Calculated properties

At the r²SCAN+rVV10 level, the etch step (*O)3SiF + HCl(g) → (*O)2SiClF + *OH (HCl breaking the Si-O back bond) on α-cristobalite SiO₂(101) surface with a coverage of 4.9 F/nm² (simulation box with 1.63 nm² in-plane area) shows a length of the new Si-Cl bond in the product of 2.04 Å and a length of the new O-H bond in the product of 0.96 Å.
According to r²SCAN+rVV10, the etch step (*Si)2(*SiH)Si(CH3) + HCl(g) → (*Si)2SiCl(CH3) + *SiH2 (HCl breaking the Si-Si dimer bond) on H-terminated Si(100)-(2×1) (one H per dimer atom) (simulation box with 1.18 nm² in-plane area) has a length of the new Si-Cl bond in the product of 2.09 Å and a length of the new Si-H bond in the product of 1.48 Å.